Crystal	Symmetry	System	Theory	Remark	²⁹Si A-tensor principal component of least magnitude [MHz]	²⁹Si principal hyperfine coupling constant (intermediate in magnitude) [MHz]	²⁹Si A-tensor eigenvalue of greatest magnitude [MHz]
4H-SiC	P63mc	Al on Si's site next to Cl on C's site, 4H polytype, charge +1, spin 1/2, on the hexagonal site of C and the hexagonal site of Si, about Cs symmetry, nucleus: Si with 3 C at 1.83 Å, 1 Cl at 2.48 Å and 3 Si at 2.62 to 2.64 Å, with the most spin	HSE06	the isotropic part lacks core polarization	-66.9	-67.0	-202
Si	-	Ge(Si)–Au(Si) pair, charge 0, spin 3/2, about C3v symmetry, nucleus: Si with 4 Si at 2.35 to 2.36 Å, 5.91 Å from the atom with the most spin, mean of 3 alike	HSE06	the ground state is unsure; the isotropic part lacks core polarization	-5.77	-5.94	-10.5
low quartz (SiO2)	-	Sn(Si)–Hf(Si) pair, charge -1, spin 1/2, about C1 symmetry, nucleus: Si with 4 O at 1.59 to 1.64 Å, 3.03 Å from the atom with the most spin	HSE06	a lower, rearranged state exists; the isotropic part lacks core polarization	6.60	7.82	8.42
β-Si3N4	P6_3/m, #176	Sc(Si) defect, charge 0, spin 1/2, about Cs symmetry, nucleus: Si with 4 N at 1.66 to 1.77 Å, 3.61 Å from the atom with the most spin, mean of 2 alike	HSE06	the isotropic part lacks core polarization	3.34	4.07	4.36
HfSiO4	I41/amd	Fe on Hf's site, charge -1, spin 5/2, about D2d symmetry, nucleus: Si with 4 O at 1.61 to 1.64 Å, 2.99 Å from the atom with the most spin, mean of 2 alike	HSE06	the isotropic part lacks core polarization	0.17	1.56	1.88